Si(100)-(2×1), with one OH and one H on each dimer, and every OH on the same side of the row versus amorphous HfO2 with 6.7 OH per nm², initial uptake of MoO2Cl2 after the inhibitor butanethiol (100 Pa; a layer with a one-molecule gap in each cell wherever it stays), P_prec = 10 Pa | transition-state theory on rev-vdW-DF2//r2SCAN+rVV10 (no better than guessing on published processes) (remark: this method missed its lab check on sticking probabilities; first steps on ideal surfaces, not a film's selectivity; one patch of a glass that a learned potential made; the limits are for a further step that takes 1 s or no time; this approach missed its lab check on selectivity) | lower limit of log10 of the uptake rate on hydroxylated Si over that on HfO2 (250 °C): -3.7 | upper limit of log10 of the uptake rate on hydroxylated Si over that on HfO2 (250 °C): -2.5